First-principles data

We ran RPBE on r2SCAN geometries on a Co dopant on an Al site (Co_{Al}) in NbAl3 [I4/mmm] (the lowest of the inequivalent sites) (remark: not checked against measurements) and found that its solution energy (against bulk Co and bulk Al) is 1.02 eV. When Li at an interstitial site (Li_{i}) in IrSi [Pnma] is calculated with DFT-r2SCAN (remark: not checked against measurements), the solution energy (against bulk Li) is 0.47 eV. We ran DFT-r2SCAN on a Mn dopant on a Ti site (Mn_{Ti}) in TiSi2 [Cmcm] (remark: not checked against measurements) and found that its solution energy (against bulk Mn and bulk Ti) is 2.09 eV. We ran optB86b-vdW on r2SCAN geometries on a Sc dopant on an Al site (Sc_{Al}) in RhAl [Pm-3m] (rich limits set by the pure elements or spontaneous vacancies, ignoring other compounds) (remark: not checked against measurements) and found that its solution energy (Rh-rich, Sc from bulk Sc) is -2.05 eV and its solution energy (Al-rich, Sc from bulk Sc) is -0.32 eV. We ran RPBE on r2SCAN geometries on Cu on Ni's site in Ni2Si [Pnma] (the lowest of the inequivalent sites) (remark: not checked against measurements) and found that its solution energy (against bulk Cu and bulk Ni) is 0.79 eV. When C trapped at a vacancy in Hf [P6_3/mmc] (C next to 6 Hf, including the vacancy's formation, C taken from CH4 with release of H2) is calculated with PBEsol on rescaled r2SCAN geometries (remark: not checked against measurements; a site further from the vacancy may bind it more), the solution energy (without zero-point energy) is 1.91 eV and the solution energy (with zero-point energy from r2SCAN) is 1.36 eV. We ran RPBE on r2SCAN geometries on an added Na atom in a-Zr41Si11N48 (relaxed from the largest voids, mean over sites) (remark: not checked against measurements; a learned potential made the glass) and found that its solution energy (against bulk Na) is 0.54 eV. We ran DFT-r2SCAN on Br trapped at a vacancy of Al in OsAl [Pm-3m] (Br next to 8 Os and 6 Al, including the vacancy's formation, Br taken from HBr with release of H2, removed Al referred to the pure element) (remark: not checked against measurements) and found that its solution energy (without zero-point energy) is 6.16 eV and its solution energy (with zero-point energy) is 6.16 eV. When an Au dopant on a Nb site (Au_{Nb}) in NbN [P-6m2] (rich limits set by the pure elements or spontaneous vacancies, ignoring other compounds) is calculated with RPBE on r2SCAN geometries (remark: not checked against measurements), the solution energy (Nb-rich, Au from bulk Au) is 5.19 eV and the solution energy (N-rich, Au from bulk Au) is 3.28 eV. We ran DFT-r2SCAN on an added W atom in a-Si2N2O (charge +2, Fermi level at mid-gap, mean over cells' lowest sites) (remark: not checked against measurements; a learned potential made the glass; the guest binds to a flaw of the glass in some cells) and found that its solution energy (against bulk W) is 5.08 eV and its solution energy (against a free W atom) is -2.84 eV. When Na at an interstitial site (Na_{i}) in Ta2N [P-31m] is calculated with optB86b-vdW on r2SCAN geometries (remark: not checked against measurements), the solution energy (against bulk Na) is 8.44 eV. When a Bi dopant on a C site (Bi_{C}) in MoC [P-6m2] is calculated with DFT-r2SCAN (remark: not checked against measurements), the solution energy (against bulk Bi and diamond) is 10.09 eV. We ran r2SCAN+rVV10 on rescaled r2SCAN geometries on F trapped at a vacancy of B in TaB2 [P6/mmm] (F next to 1 B, including the vacancy's formation, F taken from F2 gas, removed B referred to the pure element) (remark: not checked against measurements; the real crystal is probably full of vacancies, unlike this ideal one) and found that its solution energy (without zero-point energy) is 0.78 eV and its solution energy (with zero-point energy from r2SCAN) is 0.83 eV. We ran optB86b-vdW on r2SCAN geometries on a K dopant on an Al site (K_{Al}) in TiAl3 [I4/mmm] (the lowest of the inequivalent sites) (remark: not checked against measurements) and found that its solution energy (against bulk K and bulk Al) is 4.49 eV. When Cd on Zr's site in Zr [P63/mmc] is calculated with PBEsol on r2SCAN geometries (remark: not checked against measurements), the solution energy (against bulk Cd) is -0.22 eV. When one N2 molecule in InGaZnO4 with an amorphous structure (at one cell's lowest site, centred 1.2 Å from the nearest atom of the undisturbed glass, closest contact N to O 2.57 Å) is calculated with r2SCAN on r2SCAN+rVV10 geometries (remark: not checked against measurements; a learned potential made the glass; bonds of the glass change), the solution energy (from the free gas, negative if bound) is 1.51 eV.